Calculated properties

r2SCAN meta-GGA gives 1.56 at.% C-substituted Ge (Fd-3m, impurity density 6.8×10²⁰ cm⁻³) (periodic array of neutral dopants, at the undoped r2SCAN lattice, no spin-orbit coupling, conduction band edge taken at L) (remark: not checked against measurements; the doped cell is a semimetal) an Ω_cell × rms electron–dopant matrix element M_kk′ for k and k′ 0.96 Å⁻¹ apart at 0.02 eV from the band edge of 220 eV Å³.

r2SCAN meta-GGA predicts that As-doped 3C-SiC (F-43m, 4.5×10²⁰ cm⁻³, 0.926% of C sites substituted) (periodic array of neutral dopants, at the undoped r2SCAN lattice, no spin-orbit coupling) (remark: not checked against measurements) has an Ω_cell × rms electron–dopant matrix element M_kk′ for k and k′ 1.44 Å⁻¹ apart at 0.00 eV from the band edge of 100 eV Å³.